First-principles data

compound & method & remark & computed optical band gap E$_g$ from the Tauc plot [eV] \\
\hline
a-Ge$_{25}$As$_{14}$Te$_{33}$Se$_{28}$ & r²SCAN with HSE06's shift & a learned potential made the glass; this method failed a lab check: Tauc gap, between like materials & 0.894 \\